Calculated properties

We ran PBE on Zr3Mg(111) (Pm-3m) (10.2 Å film) and found that its electronic density of states near the Fermi level (within about 0.2 eV) is 1.254 states/eV per atom.

When Cl substituting for O (site 2 of 2) in LiO (P-62m) (1 in 18) is calculated with MACE-MPA-0 (machine-learned potential), the substitution energy is 0.23 eV.